{"formula": "NbGeO4", "sg": "P-42_1m, No. 113", "case": "2 + 2 superlattice", "xc": "r²SCAN", "ΔH_f [eV per atom]": -2.3}
{"formula": "CuCrTe2", "sg": "R-3m, No. 166", "xc": "r²SCAN", "ΔH_f [eV per atom]": -0.2}
{"formula": "AlCo2", "sg": "Fd-3m, No. 227", "xc": "PET-OMat-S (machine-learned potential)", "ΔH_f [eV per atom]": -0.1}
{"formula": "NbVRu3Ge2", "sg": "R3m, No. 160", "case": "2 + 2 superlattice", "xc": "r²SCAN", "ΔH_f [eV per atom]": -0.4}
{"formula": "Mo2Ag2CuAl3", "sg": "P4mm, No. 99", "xc": "PET-MAD-S 1.6 (machine-learned potential)", "ΔH_f [eV per atom]": 0.1}
{"formula": "Sn3Ge3S2Se2Te2", "sg": "Pmn21", "case": "2 + 2 superlattice", "xc": "SG4", "remark": "doubtful: it relaxed to a cell whose proportions differ from the given one's by over 8%", "ΔH_f [eV per atom]": -0.3}
{"formula": "SrCaAu2Bi2", "sg": "P3m1, No. 156", "case": "1 + 1 superlattice", "xc": "OFR2", "remark": "doubtful: it includes the strain energy of another functional's geometry", "ΔH_f [eV per atom]": -0.7}
{"formula": "Y4CdPdAg2", "sg": "P4/mmm", "case": "1 + 1 superlattice", "xc": "PET-OMAD-S (machine-learned potential)", "ΔH_f [eV per atom]": -0.5}